Calculated properties

At the HSE06 + one-dimensional multiphonon theory level, the W–vacancy complex (W_Hf–V_O) in monoclinic HfO2 (O site with 3 Hf ligands, mean bond length 2.08 Å, net spin moment 2 μB when the charge is -2 and 1 μB when it is -3) (remark: the spin is unsure; other routes probably dominate; such values missed their lab check badly, and real capture can be far faster) shows an electron capture cross section by direct multiphonon emission at 300 K for the defect in charge state -2 of 1.3e-20 cm², an electron capture cross section by direct multiphonon emission at 150 K for the defect in charge state -2 of 1e-21 cm², an electron capture cross section by direct multiphonon emission at 450 K for the defect in charge state -2 of 3.7e-20 cm², a nonradiative electron capture coefficient at 300 K, direct multiphonon emission, for a center initially in charge state -2 of 1.2e-13 cm³/s and an E_a of the electron capture cross section around 300 K, defect initially in charge state -2 of 0.08 eV.